Calculated properties

At the HISS level, a Si DB (3 C back-bonds) with N on the Si site, SiO2/4H-SiC(11-20) near-interface (0.8 Å from interface 2, 4H-SiC side) (remark: one site in one model; the same calculation in HSE06 missed its lab check) shows a position of the +1/0 charge transition level relative to the valence-band maximum of 4H-SiC of 1.22 eV.

According to TASK, a Si vacancy near the interface of Al2O3 on the (0001) face of 4H-SiC (site bound to 4 C in 4H-SiC, 4.0 Å from interface 2, where its (000-1) carbon face meets Al2O3) (remark: one site in one model; a metastable level in HSE06; the defect moves or rebonds away from this site; the same calculation in HSE06 missed its lab check) has a position of the +2/+1 charge transition level relative to the valence-band maximum of 4H-SiC of 1.06 eV.